Al₄BaO₇ (space group C2/c, no. 15), +2.4% uniaxial deformation along [001] by GGA-PBEsol → conduction-band effective mass 0.41 m0
AuKSe₂O₈ (space group P-1, no. 2) by WC (remark: doubtful) → conduction-band effective mass 4.52 m0
C₄F₆ (space group R-3m, no. 166), at p = 4.5 GPa by r2SCAN+D4 (remark: doubtful) → conduction-band effective mass 3.42 m0
InLiC (space group P6₃/mmc, no. 194) by LDA → conduction-band effective mass 0.06 m0
CCl₃F₃Si (space group C2/m, no. 12), +0.8% uniaxial deformation along [100] by rVV10 → conduction-band effective mass 1.97 m0
GaAl₅P₅As (space group P1, no. 1) by HSE → conduction-band effective mass 0.31 m0
SrBaGe₂Se₄ (space group P2/m, no. 10) by TASK → conduction-band effective mass 0.28 m0
FeN3O3Br (space group P63mc), at 2 GPa by rVV10 (remark: doubtful) → conduction-band effective mass 4.61 m0
C₈H₆F₄ (space group P-1, no. 2) by EV93 (remark: doubtful) → conduction-band effective mass 2.85 m0
Mg₂AsBiO₆ (space group R3, no. 146), using the Mg₂ScBiO₆ cell parameters by MS0 → conduction-band effective mass 0.71 m0
SnCdSeTe (space group P6₃mc, no. 186) by HSE → conduction-band effective mass 0.12 m0
SnSc₂CdO₆ (space group R3, no. 146) by LDA → conduction-band effective mass 0.41 m0
C₁₇H₂₂B₁₀ (space group P-1, no. 2), at p = 2 GPa by TASK (remark: doubtful) → conduction-band effective mass 4.13 m0
TaLu₂YO₇ (space group Cmcm, no. 63) by TPSS (remark: doubtful) → conduction-band effective mass 1.13 m0
C₂₀H₁₀N₂ (space group P-1, no. 2), at p = 4.5 GPa by rVV10 (remark: doubtful: the cell isn't fully relaxed) → conduction-band effective mass 2.03 m0
ordered GeSe₀.₇₅Te₀.₂₅ (space group Pm, no. 6), -1.6% uniaxial deformation along [010] by optPBE-vdW (remark: doubtful) → conduction-band effective mass 0.33 m0